Simulation summary

According to r2SCAN+rVV10//rev-vdW-DF2, the reaction Mo(CH2CHCH2)Cp(CO)2* → MoCp(CO)2* + CH2CHCH2* on Mo(110) precovered with 11.4 O per nm² (surface cell area 1.75 nm²) (remark: the same calculation in rev-vdW-DF2 missed its lab check on clean surfaces' barriers; the layer has a lower arrangement that the search missed; the layer rearranges into a higher form than its reference, and a lower one may exist; the clean surface's value is doubtful) has a change in transition-state energy from the clean surface, with both energies relative to the gas of 3.79 eV.
At the RPBE//rev-vdW-DF2 level, the reaction H2O* → OH* + H* on Ru(0001) precovered with 5.9 C2H5 per nm² (1.02 nm² cell) (remark: it binds differently on the clean surface) shows a change in transition-state energy from the clean surface, with both energies relative to the gas of 0.40 eV.
According to optB88-vdW//rev-vdW-DF2, the transfer of one hydrogen atom from (CH3)3CNH2* to the surface, leaving CH3C(CH2)(CH3)NH2*, on Ir(111) initially covered with 1.9 EtCp groups/nm² (surface cell area 1.61 nm²) (remark: the same calculation in rev-vdW-DF2 missed its lab check on clean surfaces' barriers; the clean surface's cell may differ in width) has a change in transition-state energy from the clean surface, with both energies relative to the gas of 0.45 eV.
At the RPBE//rev-vdW-DF2 level, the reaction MoH2Cp2* → MoH2(Cp)* + (Cp)* on Si-terminated tetragonal MoSi2(112) precovered with 4.8 CH3 per nm² (surface cell area 1.65 nm²) (remark: the surface itself rearranges; the layer rearranges into a higher form than its reference, and a lower one may exist; DFT didn't follow the whole path; it binds differently on the clean surface; the clean surface's value is doubtful) shows a change in transition-state energy from the clean surface, with both energies relative to the gas of 3.59 eV.
At the r2SCAN+rVV10//rev-vdW-DF2 level, the formation of SiHCl2* and Cl* from SiHCl3* on the Co/Si-terminated CoSi(100) slab at an initial coverage of 13.7 Si* per nm² (surface cell area 1.17 nm²) (remark: the same calculation in rev-vdW-DF2 missed its lab check on clean surfaces' barriers; the saddle is mainly another motion than the bond's breaking; the slab's lower magnetic state isn't used; it binds differently on the clean surface) shows a change in transition-state energy from the clean surface, with both energies relative to the gas of 1.51 eV.
At the r2SCAN+rVV10//rev-vdW-DF2 level, the reaction Ti(N(CH3)2)4* → Ti(CH3NCH2)(N(CH3)2)3* + H* on Si-terminated C54-TiSi2(111) precovered with 8.8 Si per nm² (surface cell area 1.82 nm²) (remark: the same calculation in rev-vdW-DF2 missed its lab check on clean surfaces' barriers; the search may have missed a lower arrangement of the layer; the clean surface was searched harder than the layer; it binds differently on the clean surface) shows a change in transition-state energy from the clean surface, with both energies relative to the gas of 0.00 eV.
At the r2SCAN+rVV10//rev-vdW-DF2 level, the reaction Ni(CH2CHCH2)(Cp)* → Ni(CH2CHCH)(Cp)* + H* on Ni-terminated δ-Ni2Si(100) (axes b < a < c) precovered with 4.8 I per nm² (surface cell area 1.05 nm²) (remark: the same calculation in rev-vdW-DF2 missed its lab check on clean surfaces' barriers; the barrier may be too high, as the path starts above the reactants' lowest state; the layer rearranges into a higher form than its reference, and a lower one may exist; it binds differently on the clean surface) shows a change in transition-state energy from the clean surface, with both energies relative to the gas of 3.37 eV.
At the RPBE//rev-vdW-DF2 level, Cl transfer to the surface (SiH3Cl* → SiH3* + Cl*) on the Si-terminated Mo3Si(110) slab with a preadsorbed O layer of 17.0 atoms nm⁻² (surface cell area 1.35 nm²) (remark: the layer has a lower arrangement that the search missed; the barrier may be too high, as the path starts above the reactants' lowest state; the surface itself rearranges; counts from the reactant's rearranged layer; the top may be too high, as its layer is in a higher form than the reactant's; the search may have missed a lower arrangement of the layer; may include a further rebuilding of the surface; it binds differently on the clean surface) shows a change in transition-state energy from the clean surface, with both energies relative to the gas of 4.12 eV.
At the rev-vdW-DF2 level, the reaction Sc(N(CH3)2)3* → Sc(N(CH3)2)2* + N(CH3)2* on Al/Sc-terminated Al3Sc(111) precovered with 5.4 C2H5 per nm² (surface cell area 2.03 nm²) (remark: this method missed its lab check on clean surfaces' barriers; the layer rearranges into a higher form than its reference, and a lower one may exist; it binds differently on the clean surface) shows a change in transition-state energy from the clean surface, with both energies relative to the gas of 3.01 eV.
At the r2SCAN+rVV10//rev-vdW-DF2 level, the reaction SiH3N(CH3)2* → N(CH3)2* + SiH3* on Si-terminated tetragonal WSi2(112) precovered with 18.5 W per nm² (1.24 nm² cell) (remark: the same calculation in rev-vdW-DF2 missed its lab check on clean surfaces' barriers; the barrier may be too high, as the path starts above the reactants' lowest state; the layer is metastable; it binds differently on the clean surface; further bonds break past the saddle) shows a change in transition-state energy from the clean surface, with both energies relative to the gas of -2.65 eV.
At the optB88-vdW//rev-vdW-DF2 level, the reaction AlH3(N(CH3)3)* → AlH3* + N(CH3)3* on Al/Co-terminated CoAl(110) precovered with 14.3 Al per nm² (surface cell area 0.91 nm²) (remark: the same calculation in rev-vdW-DF2 missed its lab check on clean surfaces' barriers; the clean surface was searched harder than the layer) shows a change in transition-state energy from the clean surface, with both energies relative to the gas of 1.49 eV.
At the r2SCAN+rVV10//rev-vdW-DF2 level, dissociation of adsorbed H2O2 into 2 adsorbed OH on Rh(111) at an O precoverage of 11.9 nm⁻² (surface cell area 1.01 nm²) (remark: the same calculation in rev-vdW-DF2 missed its lab check on clean surfaces' barriers; the energy of spin polarization is rev-vdW-DF2's; the slab's lower magnetic state isn't used; the clean surface's value is doubtful) shows a change in transition-state energy from the clean surface, with both energies relative to the gas of 0.45 eV.
According to rev-vdW-DF2, the surface reaction SiH4* → SiH3* + H* over PtSi(011), Si-terminated, axes b < a < c, with a preadsorbed Pt density of 17.7 per nm² (surface cell area 1.58 nm²) (remark: this method missed its lab check on clean surfaces' barriers; the saddle has no imaginary mode on a rigid slab; it binds differently on the clean surface) has a change in transition-state energy from the clean surface, with both energies relative to the gas of -0.36 eV.
According to optB88-vdW//rev-vdW-DF2, the reaction H2* → 2 H* on Si-terminated MnP-type RhSi(011) (axes b < a < c) precovered with 8.8 Cl per nm² (surface cell area 1.58 nm²) (remark: the same calculation in rev-vdW-DF2 missed its lab check on clean surfaces' barriers; it binds differently on the clean surface) has a change in transition-state energy from the clean surface, with both energies relative to the gas of -0.19 eV.
At the rev-vdW-DF2 level, the reaction Ni(iPr-dad)2* → Ni(iPr-dad)* + iPr-dad* on Al/Ni-terminated NiAl(110) precovered with 21.9 Ni per nm² (1.64 nm² cell, iPr-dad: 1,4-diisopropyl-1,4-diazabutadiene) (remark: this method missed its lab check on clean surfaces' barriers; the barrier may be far too high, as the path may not begin at the reactant's lowest pose; the program warned about an electronic state; DFT didn't follow the whole path; it binds differently on the clean surface; the clean surface's value is doubtful) shows a change in transition-state energy from the clean surface, with both energies relative to the gas of -1.42 eV.
According to RPBE//rev-vdW-DF2, the decomposition of adsorbed Si3H8 to adsorbed SiH3SiHSiH3 and adsorbed H on silicon-terminated NiSi2(111) with 15.6 preadsorbed silicon atoms per square nanometer (surface cell area 1.15 nm²) (remark: it binds differently on the clean surface) has a change in transition-state energy from the clean surface, with both energies relative to the gas of 0.17 eV.